First-principles data

Formula & System & Functional & q_Bader(Mg) [e] & Summed ligand Bader charge [e] & Outward shift of the Mg atom [Å] & Minimum bond length of the Mg atom to the surface [Å] & Number of unbroken bonds between the Mg atom and the surface \\
\hline
MgCl2(10-14) & top Mg atom (originally bonded to 5 Cl) carrying 2 CF3COO (the surface has 2 Cl fewer), 1.56 nm² cell & r2SCAN+rVV10 & 1.76 & -1.84 & 0.07 & 2.37 & 3 \\